Computed values

| Crystal | Case | Method | Remark | Force pulling the Br back (at 176.8 fs) [eV/Å] |
|---|---|---|---|---|
| initially bare amorphous InGaZnO4, then modified (added HBr: 1.7 per nm²) | recoil ejection of Br from the surface, kick along the outward normal to the Br atom, which has 1 Br-Ga bond to the surface and lies 0.52 Å below the highest atom, 1.16 nm² cell at 0 K, one trajectory after a recoil of 4.917 eV | r2SCAN molecular dynamics | a learned potential made the glass | 0.18 |